First-principles data

| Formula | Case | Functional | Remark | Solute segregation energy, referenced to a substitutional site in bulk MoSi₂ (negative values favour segregation) [eV] |
|---|---|---|---|---|
| Sb_Si substitutional defect at the (114) symmetric [11̄0]-tilt grain boundary in C11b MoSi₂ | replacing the least crowded silicon atom, one solute atom for every 0.81 nm² | r²SCAN | not checked against measurements | -0.97 |